At the optB88-vdW level, TaMn₂ Laves phase shows a spin moment per Ta atom of 0.02 Bohr magnetons and a spin moment per Mn atom of 0.91 Bohr magnetons.
At the rev-vdW-DF2 level, C14 Laves phase TaFe₂ shows a spin moment per Ta atom of 0.08 Bohr magnetons and a spin moment per Fe atom of 1.00 Bohr magnetons.
At the DFT (LDA) level, TaCl₃ (tantalum(III) chloride) (space group #12) shows a spin moment per Ta atom of 0.00 Bohr magnetons.
At the optB88-vdW level, C15 TaV₂ (space group #227) shows a spin moment per Ta atom of 0.00 Bohr magnetons and a spin moment per V atom of 0.00 Bohr magnetons.